formula  case  functional  remark  result
m-ZrO2 (110) slab in vacuum (P21/c, 8 cation layers)  with 1 HCl taken up on each face per 39 Å² cell  one-shot HSE06 on r2SCAN+rVV10 orbitals and geometries  not checked against measurements; sensitive to the arrangement of H; the k-mesh can miss a band edge  average ionization potential of the two surfaces 8.72 eV; average electron affinity (EA) of the top and bottom surfaces 3.42 eV; computed VBM–CBM gap (counting any surface states) 5.30 eV
m-Hf0.5Zr0.5O2 (-111) slab in vacuum (P21/c, 8 cation layers)  Hf and Zr in alternate planes, in-plane lattice relaxed, with areas as cut, bare  r2SCAN+rVV10  the same calculation in HSE06 missed its lab check; the k-mesh can miss a band edge  ionization energy from the bulk VBM at the surface with the higher vacuum level 7.24 eV; IP (bulk VBM, lower-vacuum-level side) 7.19 eV
a free-standing (111) film of 5 cation layers cut from polar orthorhombic (Pca21) HfO2  polar axis c, with 5 H2O taken up on each face per 45 Å² cell  r2SCAN+rVV10  the same calculation in HSE06 missed its lab check; some molecules are loosely bound and turn easily; sensitive to the arrangement of H; the k-mesh can miss a band edge  ionisation energy I from bulk E_v at the surface with positive bound charge 5.13 eV; ionization energy from the bulk VBM at the negative polar surface 8.33 eV
substrate-free ultrathin film of anatase-type TiO2 (parent space group I41/amd, (101) orientation, 4 cation layers)  2×1 cell, with 2 H2O taken up on each face per 39 Å² cell  r2SCAN+rVV10  the same calculation in HSE06 missed its lab check; sensitive to the arrangement of H; the k-mesh can miss a band edge  mean bulk-based ionization potential (IP) of the top and bottom surfaces 6.64 eV